When the band of the torsion of OH bonded to Ge (the lower in wavenumber of 2 such; one mode per cell) at the reacting site after the step O-H* + Hf(NEtMe)4 → O-Hf(NEtMe)3* + HNEtMe on Ge(100)-(2×1) with coadsorbed OH and H (one pair per dimer, all OH along one edge of the dimer row) (simulation cell of 1.3 nm²) is calculated with r²SCAN+rVV10 (remark: not checked against measurements; the product may have lower forms), the integrated IR absorption intensity per cell, polarised along the surface normal is 1.7 km/mol.

When a Si atom (bonded to 4 O, and to O of the surface) of intact adsorbed Si(OEt)4 on pristine (001) facet of m-HfO$_{2}$ (coverage 0.95 × 10¹⁴ cm⁻²) is calculated with r²SCAN on r²SCAN+rVV10 geometries (remark: the surface is metastable, as it has a lower form; partly dissociated, with a bond stretched by over 18%; at best metastable, as a reacted form is lower), the Q$_{Bader}$ of Si (ground state) is 3.19 e, the net Bader charge of the core-ionized silicon atom, core-hole charge included is 3.31 e and the adsorbate's uptake of Bader electrons in response to core ionisation (overstates the charge transfer) is 0.30.

When In dissolved in CHf (space group Fm-3m, no. 225) (rich limits from the elemental reference phases or the onset of spontaneous vacancy formation, neglecting secondary compound phases) is calculated with PBEsol on r²SCAN geometries (remark: not checked against measurements), the Hf-rich equilibrium activation enthalpy of interstitial diffusion, with its most stable site as the zero of energy is 7.86 eV and the C-rich equilibrium activation enthalpy of interstitial diffusion, with its most stable site as the zero of energy is 8.64 eV.

When the band of the torsion of OH bonded to Si (mixed with the bend of OH bonded to Ru; the higher in wavenumber of 2 such; one mode per cell) at the reacting site after the step O-Ru(C5H5)(CO)2* + H2O → O-Ru(OH)(CO)2* + CpH (earlier: RuCpEt(CO)2 binds at O-H and loses Et as C2H6) on OH-terminated α-cristobalite SiO$_{2}$(101) with 4.9 single Si-OH groups per nm² (simulation cell of 1.6 nm²) is calculated with rev-vdW-DF2 (remark: such values missed their lab check in r2SCAN+rVV10; the product may have lower forms), the harm. freq. is 996 cm-1.

When a Zn atom (bonded to 5 O; 3.26 Å from the defect) at interstitial H (charge +1; as a hydroxyl; nearest metals In at 2.6 Å, In at 2.6 Å, Zn at 2.7 Å, Zn at 2.7 Å and In at 3.0 Å) in amorphous In-Ga-Zn oxide (In:Ga:Zn = 5:1:6) is calculated with LAK on r²SCAN geometries (remark: such values missed their lab check; a learned potential made the glass; the sign means little, as η is near 1), the ⁶⁷Zn quadrupolar coupling constant C_Q is -15.0 MHz.

When the bond scission of adsorbed CH$_{3}$CH$_{2}$CH that gives CH$_{3}$CH$_{2}$C* and H* on rhodium (100) is calculated with optB88-vdW//rev-vdW-DF2 (remark: not checked against measurements), the surface reaction energy ΔE, each adsorbate in its own cell is -0.76 eV.

When Y on the La site complexed with an O self-interstitial (Y$_{\mathrm{La}}$–O$_{\mathrm{i}}$) in hexagonal La$_{2}$O$_{3}$ (space group P-3m1, no. 164) (charge -1, spin 1/2, about Cs symmetry, nucleus: Y with 7 O at 2.17 to 3.03 Å, part of the defect, 2.17 Å from the atom with the most spin) is calculated with HSE06 (remark: this charge is never the stable one), the ∫(ρ↑ − ρ↓) dV over the atom's Voronoi cell is 0.000 electrons, the s-orbital spin population in the atom's PAW sphere is -0.001 electrons, the PAW-sphere p spin population of the atom is 0.001 electrons, the d-orbital spin population in the atom's PAW sphere is -0.002 electrons and the f-projected spin magnetization within the atom's PAW sphere is 0.002 electrons.

We ran rev-vdW-DF2 on SiCl$_{4}$* on Ni/Si-terminated NiSi(111) bearing 1.9 pre-adsorbed N,N′-dimethylacetamidinate (Me-amd) ligands per nm² (1.54 nm² cell, Me-amd: N,N'-dimethylacetamidinate) (remark: this method missed its lab check on clean surfaces; the search may have missed a lower arrangement of the layer) and found that its energy of adsorption (negative = exothermic) is -0.53 eV.

When the reaction Si-C + HBr → Si-Br + H-C of one molecule with one Si-C bond in hydrogen-free a-SiOC containing 9 at.% carbon (Si$_{42}$C$_{10}$O$_{64}$ cell) (attack at Si with 3 O and 1 C nearest neighbors, breaking a typical 1.85 Å bond to C, which has 4 Si neighbors and bond angles of 106°, 114° and 122° with that bond) is calculated with PBE0-D3(BJ) on r²SCAN+rVV10 geometries (remark: not checked against measurements; the glass is a bond-switching model), the E(pre-reaction complex) − E(empty glass) − E(free molecule) is -0.48 eV.

When NV (space group Fm-3m, no. 225) (tensile axis ∥ [111], all other σ$_{ij}$ = 0) is calculated with r2SCAN (remark: in r2SCAN the structure is unstable, or nearly so, even before it's strained), the lateral strain ε$_{lat}$ parallel to [1-10] at 15% axial extension is -4.6 %, the lateral strain ε$_{lat}$ parallel to [1-10] at 17.5% axial extension is -5.2 %, the lateral strain ε$_{lat}$ parallel to [1-10] at 20% axial extension is -5.7 %, the lateral strain ε$_{lat}$ parallel to [1-10] at 22.5% axial extension is -6.1 %, the lateral strain ε$_{lat}$ parallel to [1-10] at 25% axial extension is -6.6 % and the lateral strain ε$_{lat}$ parallel to [1-10] at 27.5% axial extension is -7.0 %.

We ran HSE06 on Rh on the Ga site (Rh$_{\mathrm{Ga}}$) in ordered Ga$_{0.25}$Al$_{0.75}$P (space group P-43m, no. 215) (alloy with an ordered atomic arrangement) (remark: less sure for a partly filled d or f shell) and found that its ε(+1/0) − E$_{v}$ is 0.76 eV, its E$_{c}$ − ε(+1/0) is 1.55 eV, its ε(0/-1) − E$_{v}$ is 1.18 eV and its E$_{c}$ − ε(0/-1) is 1.13 eV.

When the aqueous oxidation of the Ge-Ge bond of GeH(SiH3)2-GeH3 (a cluster model of SiGe) by peracetic acid (3 further explicit waters, etchant at 1 mol/L, one-step oxidation) is calculated with LC-ωPBE-D3(BJ)/SMD//B3LYP-D4 (remark: this method missed its lab check; the change with temperature is unreliable; B3LYP-D4 and ωB97M-V disagree, so the saddle may be misplaced; ωB97M-V's barriers for Ge and SiGe are far above those from measured etch rates), the base-10 logarithm of the per-bond Eyring rate in s⁻¹ at 80 °C and an etchant concentration of 1 mol L⁻¹ is -14.8.

We ran LAK on r²SCAN geometries on a Ga atom (bonded to 4 O; to 5 O without the defect; 2.02 Å from the defect) at an O vacancy (charge +2; the missing O was bonded to 1 In and 2 Ga; nearest metals Ga at 2.0 Å, Ga at 2.3 Å, In at 2.5 Å, Ga at 2.9 Å and Ga at 3.1 Å) in indium gallium oxide (amorphous, 1 In per 2 Ga) (remark: such values missed their lab check; a learned potential made the glass) and found that its nuclear quadrupole coupling constant C_Q of ⁷¹Ga is 15.8 MHz.

When a Si-on-C antisite complexed with a missing C atom (Si$_{\mathrm{C}}$–v$_{\mathrm{C}}$) in 4H-CSi (space group P6$_{3}$mc, no. 186) (hk configuration on C sites, total magnetic moment 0 μ_B for q = 0 and 1 μ_B for q = -1) is calculated with r²SCAN + one-dimensional multiphonon theory with HSE06 coupling (remark: such values missed their lab check badly, and real capture can be far faster), the direct non-radiative multiphonon capture cross-section for electrons at 300 K, defect initially in charge state 0 is 2.7e-16 cm².

We ran DD-PBE0 on HSE06 geometries on W on the Ga site (W$_{\mathrm{Ga}}$) in GaInO$_{4}$Zn (space group P2/m, no. 10) (Ga and Zn ordered in rows, charge +2, spin 1/2, about Cs symmetry, nucleus: Zn with 4 O at 1.92 to 2.06 Å, 3.3 Å from the atom with the most spin, mean of 2 alike) (remark: sensitive to the k-mesh; the isotropic part lacks core polarization) and found that its isotropic part of the zinc-67 hyperfine coupling is 1.31 MHz and its Zn-67 anisotropic HFCC A$_{dip}$ (A∥ = A$_{iso}$ + 2A_dip) is 0.11 MHz.

We ran HSE06 on r²SCAN geometries on an O atom (bonded to 3 Ga; 3.96 Å from the defect) at interstitial H (charge -1; as H on metal; nearest metals Ga at 1.6 Å, Ga at 2.5 Å, Ga at 3.0 Å, Ga at 3.2 Å and Ga at 3.3 Å) in amorphous Ga$_{2}$O$_{3}$ (remark: such values missed their lab check; a learned potential made the glass; usually not the lowest form at this charge; includes a lasting rearrangement of the glass) and found that its ¹⁷O QCC (C_Q) is 4.90 MHz.